DFT results

KHSi2O5 (space group Pnma, No. 62) by DFT (r2SCAN) => 3p orbital population per K atom (occupied states) 6.0, band center ε_3p − E_VBM of occupied K states -10.70 eV, 1s orbital population per H atom (occupied states) 0.4, band center ε_1s − E_VBM of occupied H states -5.77 eV, 3p orbital population per Si atom (occupied states) 0.9, band center ε_3p − E_VBM of occupied Si states -4.38 eV
Fe2YSi2B (space group P4/mmm, No. 123) by DFT (r2SCAN) => 2p orbital population per B atom (occupied states) 2.5, occupied B 2p band center relative to the Fermi level -4.21 eV
yttrium titanium iridium silicide Y2TiIr3Si4 (space group P-4m2, No. 115) by DFT (r2SCAN) => 3p orbital population per Si atom (occupied states) 2.9, occupied Si 3p band center relative to the Fermi level -3.84 eV
cesium lutetium iron oxide CsLuFeO3 (space group Cmcm, No. 63) by r2SCAN+U => 3d orbital population per Fe atom (occupied states) 6.2, band center ε_3d − E_VBM of occupied Fe states -4.18 eV, 2p orbital population per O atom (occupied states) 5.1, band center ε_2p − E_VBM of occupied O states -3.57 eV
Y-Fe-Ni compound Y3Fe2Ni4 (space group C2/m, No. 12) by DFT (r2SCAN) => 4d orbital population per Y atom (occupied states) 2.2, occupied Y 4d band center relative to the Fermi level -2.17 eV, 3d orbital population per Fe atom (occupied states) 6.7, occupied Fe 3d band center relative to the Fermi level -2.89 eV, 3d orbital population per Ni atom (occupied states) 8.8, occupied Ni 3d band center relative to the Fermi level -2.15 eV
BaIr2Ge2 (space group P21/c) by DFT (r2SCAN) => 5p orbital population per Ba atom (occupied states) 6.0, occupied Ba 5p band center relative to the Fermi level -13.63 eV, 5d orbital population per Ir atom (occupied states) 8.2, occupied Ir 5d band center relative to the Fermi level -2.94 eV, 4s orbital population per Ge atom (occupied states) 1.5, occupied Ge 4s band center relative to the Fermi level -9.32 eV
lanthanum molybdenum boride LaMoB3 (space group P2_1/m, No. 11) by DFT (r2SCAN) => 2p orbital population per B atom (occupied states) 2.4, occupied B 2p band center relative to the Fermi level -4.59 eV
potassium silver cadmium bromide K2AgCdBr6 (space group P2_1/c, No. 14) by r2SCAN+rVV10 => 4p orbital population per Br atom (occupied states) 5.6, band center ε_4p − E_VBM of occupied Br states -1.65 eV
Pt-Au-In compound PtAu14In (space group Amm2, No. 38) by DFT (r2SCAN) => 5d orbital population per Pt atom (occupied states) 9.2, occupied Pt 5d band center relative to the Fermi level -2.77 eV, 5d orbital population per Au atom (occupied states) 9.8, occupied Au 5d band center relative to the Fermi level -4.42 eV, 5s orbital population per In atom (occupied states) 1.3, occupied In 5s band center relative to the Fermi level -6.35 eV
Y-Co-Sn compound YCoSn3 (space group I4mm, No. 107) by DFT (r2SCAN) => 4d orbital population per Y atom (occupied states) 2.1, occupied Y 4d band center relative to the Fermi level -2.63 eV, 3d orbital population per Co atom (occupied states) 8.1, occupied Co 3d band center relative to the Fermi level -1.81 eV, 5s orbital population per Sn atom (occupied states) 1.4, occupied Sn 5s band center relative to the Fermi level -7.65 eV
Ti2Sr2As2OF2 (space group I4/mmm, No. 139) by DFT (r2SCAN) => 2p orbital population per O atom (occupied states) 4.9, band center ε_2p − E_VBM of occupied O states -6.17 eV, 2p orbital population per F atom (occupied states) 5.8, band center ε_2p − E_VBM of occupied F states -6.15 eV
Ca-Pd-Sn compound Ca2Pd3Sn5 (space group Cmc2_1, No. 36) by DFT (r2SCAN) => 4d orbital population per Pd atom (occupied states) 9.4, occupied Pd 4d band center relative to the Fermi level -3.49 eV, 5s orbital population per Sn atom (occupied states) 1.5, occupied Sn 5s band center relative to the Fermi level -7.35 eV, 5p orbital population per Sn atom (occupied states) 2.8, occupied Sn 5p band center relative to the Fermi level -2.96 eV
Y-Ni-In compound YNi2In3 (space group Cmcm, No. 63) by DFT (r2SCAN) => 4d orbital population per Y atom (occupied states) 2.1, occupied Y 4d band center relative to the Fermi level -2.29 eV, 3d orbital population per Ni atom (occupied states) 8.9, occupied Ni 3d band center relative to the Fermi level -1.85 eV, 5s orbital population per In atom (occupied states) 1.1, occupied In 5s band center relative to the Fermi level -5.99 eV
Sc3Sb2O2 (space group C2/m, No. 12) by DFT (r2SCAN) => 3d orbital population per Sc atom (occupied states) 1.5, occupied Sc 3d band center relative to the Fermi level -3.60 eV, 5s orbital population per Sb atom (occupied states) 1.7, occupied Sb 5s band center relative to the Fermi level -9.06 eV, 5p orbital population per Sb atom (occupied states) 3.8, occupied Sb 5p band center relative to the Fermi level -2.16 eV
Sc-Ni-Ru compound Sc3Ni2Ru (space group P4/mmm, No. 123) by DFT (r2SCAN) => 3d orbital population per Sc atom (occupied states) 1.9, occupied Sc 3d band center relative to the Fermi level -2.19 eV, 3d orbital population per Ni atom (occupied states) 8.9, occupied Ni 3d band center relative to the Fermi level -2.10 eV, 4d orbital population per Ru atom (occupied states) 7.6, occupied Ru 4d band center relative to the Fermi level -2.14 eV
La3Ru4Ga4 (space group I-43m) by DFT (r2SCAN) => 5d orbital population per La atom (occupied states) 2.1, occupied La 5d band center relative to the Fermi level -2.21 eV, 4f orbital population per La atom (occupied states) 0.2, occupied La 4f band center relative to the Fermi level -1.40 eV, 4d orbital population per Ru atom (occupied states) 7.4, occupied Ru 4d band center relative to the Fermi level -2.10 eV